Simulation summary

LAK gives In2Al5Sb6As (R3m) a strong-absorption edge at α = 10 × 10⁴ cm⁻¹ of 2.095 eV, an optical reflectivity at a wavelength of 589 nm of 37.55 %, a refractive index at 589 nm of 4.105, an extinction coefficient k at 589 nm of 0.482, a refractive index at 193 nm of 0.883 and an extinction coefficient k at 193 nm of 2.231. DFT-PBEsol predicts that orthorhombic ordered Mg0.5Cd0.5Se (Amm2, No. 38) (+1% equibiaxial strain in (100)) has a strong-absorption edge at α = 10 × 10⁴ cm⁻¹ of 2.766 eV, an optical reflectivity at a wavelength of 589 nm of 21.68 %, a refractive index at 589 nm of 2.723, an extinction coefficient k at 589 nm of 0.213, a refractive index at 193 nm of 2.345 and an extinction coefficient k at 193 nm of 1.972.